| formula | symmetry | method | real part of the refractive index at 589 nm with the electric field perpendicular to c | c-axis refractive index at 589 nm |
|---|---|---|---|---|
| K3InPu2O9 | P-3m1, no. 164 | r²SCAN shifted to the HSE06 gap | 2.36 | 2.40 |